DFT results

HSE06 on r2SCAN geometries run on amorphous InGaZnO4 generated with a cooling rate of 3 K/ps, O atom (bonded to 1 In and 3 Zn at 1.92 to 2.36 Å), no defects, quench #1 (remark: such values missed their lab check; a learned potential made the glass) finished: NQCC C_Q for ¹⁷O = -2.39 MHz